According to ωB97M-V//r2SCAN+rVV10, the reaction Ga* + F* + H2O(g) → Ga(OH)* + HF(g) at a top Ga atom (originally bonded to 5 F) on 5-fold site on the GaF$_3$(01-12) surface (surface unit cell of 2.01 nm²) (remark: not checked against measurements) has a reaction energy of ligand uptake of -0.32 eV.
According to HSE06-D3(BJ)//r2SCAN+rVV10, the reaction AlI* + F* + HI(g) → AlI2* + HF(g) at a top Al atom (originally bonded to 6 F) on α-AlF3(01-12) at its sixfold site (1.92 nm² cell) (remark: not checked against measurements; a state may be metastable) has a reaction energy of ligand uptake of 0.86 eV.